DFT results

amorphous gallium zinc oxide with an atomic Ga:Zn ratio of 5:1, H atom (neighbours Ga at 1.55 Å (which has 3 O), Ga at 2.13 Å (4 O); nearest O at 2.48 and 2.81 Å) at an O vacancy holding one H (charge +1; as H on metal; the missing O was bonded to 3 Ga; nearest metals Ga at 1.8 Å, Ga at 2.3 Å, Ga at 3.1 Å, Zn at 3.1 Å and Ga at 3.5 Å) by HSE06 on r2SCAN geometries (remark: such values missed their lab check, which had only other elements; a learned potential made the glass) => quadrupolar coupling C_Q(²H) 0.078 MHz, η (EFG) 0.22